Calculated properties

crystal  case  functional  remark  electronic reaction energy [eV]  reaction free energy with each gas at 1 bar (200 °C) [eV]  reaction free energy with each gas at 1 bar (300 °C) [eV]  reaction free energy with each gas at 1 bar (400 °C) [eV]
reaction Co(tmeda)Cl2(g) + 16/3 SiH2I2(g) → CoSi2(s) + tmeda(g) + 8/3 SiI4(g) + 2/3 SiHCl3(g) + 5 H2(g)  tmeda: tetramethylethylenediamine  RPBE//rev-vdW-DF2  this method missed its lab check, putting depositions too far uphill  -1.84  -3.10  -3.31  -3.53